{"formula": "La5PtZn4", "sg": "P4/mmm", "xc": "r2SCAN meta-GGA", "density of states within about 0.2 eV of the Fermi energy [states/eV per atom]": 0.921}
{"formula": "CoNi2Sn4", "sg": "C2/m", "case": "(110) face, 3.8 Å thin film", "xc": "r2SCAN meta-GGA", "nearest-neighbor distance averaged over all atoms [Å]": 2.511, "slab thickness d between the centres of the outermost atoms [Å]": 3.017, "smallest interatomic separation [Å]": 2.394}
{"formula": "Ti10Si7", "sg": "P-31m", "case": "neutral O_i center, Si-rich environment, 34 atoms per supercell", "xc": "DFT (PBEsol)", "formation energy E_f [eV]": -4.4}
{"formula": "ordered Cs0.2Rb0.8I", "sg": "Immm", "case": "(100) face, 7.8 Å thin film", "xc": "optB88-vdW", "ionization potential (IP) [eV]": 5.2}
{"formula": "V3Mo4", "sg": "R-3", "case": "Re_Mo center (next to 2 Mo and 6 V), sublattice concentration 1/16", "xc": "SevenNet-l3i5 (machine-learned potential)", "substitution energy E_sub [eV]": -0.5}
{"formula": "SrLaCu2Sb2", "sg": "P-3m1", "case": "K_La center, sublattice concentration 1/4", "xc": "TM", "remark": "doubtful: it includes the strain energy of another functional's geometry", "substitution energy E_sub [eV]": 2.2}
{"formula": "MgCdZn4O6", "sg": "P3", "case": "Al_Zn center (site 1 of 2), sublattice concentration 1/12", "xc": "r2SCAN meta-GGA", "substitution energy E_sub [eV]": -3.0}
{"formula": "MgZr3Ti2", "sg": "P4/mmm", "case": "(110) surface, 8.5 Å film", "xc": "r2SCAN+SOC", "calculated energy gap [eV]": 0.0}
{"formula": "BaRhBiO6", "sg": "P312", "xc": "HSE06 hybrid DFT", "largest atomic spin magnetic moment [μ_B]": 1.045}
{"formula": "Sc4CNO2", "sg": "I4/mmm", "case": "(100) surface, 9.0 Å film", "xc": "vdW-DF-C09", "workfunction [eV]": 2.4}
{"formula": "YZr4N4", "sg": "I4/m", "case": "(001) face, 9.1 Å thin film", "xc": "DFT (PBEsol)", "γ_surf [J/m²]": 1.6}
{"formula": "Cs4RuO4", "sg": "I4/m", "case": "S substituting for O, 1 in 16", "xc": "r2SCAN meta-GGA", "remark": "not the ground state", "lattice constant c [Å]": 5.954, "d_avg (doped site to nearest atom) [Å]": 2.501, "volumetric strain based on volume per atom [%]": 4.182}
{"formula": "LaY4Se5", "sg": "R-3m", "case": "neutral V_Se center (site 3 of 3), supercell size: 30 atoms", "xc": "r2SCAN meta-GGA", "density of states within about 0.4 eV of the Fermi energy [states/eV per atom]": 0.515}
{"formula": "ScTi2N2", "sg": "Immm", "case": "(010) face, 4.1 Å thin film", "xc": "r2SCAN meta-GGA", "density of states within about 0.2 eV of the Fermi energy [states/eV per atom]": 0.718}
{"formula": "Nb10Ge7", "sg": "P-31m", "xc": "DFT (PBEsol)", "atomic volume [Å³/atom]": 16}
{"formula": "BaCuAlSi2", "sg": "I-4m2", "case": "Zn_Si center, sublattice concentration 1/10", "xc": "DFT (PBEsol)", "substitution energy E_sub [eV]": 0.2}
{"formula": "CoPt2Ni", "sg": "P4/mmm", "xc": "r2SCAN meta-GGA", "heat of formation [eV per atom]": -0.1}
{"formula": "Sr3InO", "sg": "Pm-3m", "xc": "r2SCAN meta-GGA", "density of states within about 0.4 eV of the Fermi energy [states/eV per atom]": 0.627}
{"formula": "MgCoAs", "sg": "Pnma", "xc": "DFT (PBEsol)", "Debye temperature from elastic constants [K]": 399.0}
{"formula": "CrAlSe3", "sg": "Cmc2_1", "xc": "r2SCAN+rVV10", "hole effective mass m_h* harmonically averaged over directions [m_e]": 0.714, "largest atomic spin magnetic moment [μ_B]": 3.053}
{"formula": "SrLaBiZrO6", "sg": "R3", "xc": "HSE06 hybrid DFT", "atomic volume [Å³/atom]": 16}
{"formula": "MgScPt", "sg": "P-62m", "xc": "PET-OMat-S (machine-learned potential)", "atomic volume [Å³/atom]": 19}
{"formula": "CaMg5La2", "sg": "C2/m", "xc": "optB88-vdW", "density of states within about 0.4 eV of the Fermi energy [states/eV per atom]": 0.805}
{"formula": "Ba3CrN3", "sg": "P6_3/m", "case": "(0001) face, 5.4 Å thin film", "xc": "HSE06 hybrid DFT", "remark": "doubtful: this k-mesh is coarse for a metal", "EA [eV]": 1.6}